Simulation summary

When MgZn3V2O8 (R-3m) is calculated with BEEF-vdW (remark: doubtful: it includes the strain energy of another functional's geometry), the mixing energy relative to Mg2VO4 and Zn2VO4 in the Fd-3m structure is -3.680 meV atom⁻¹.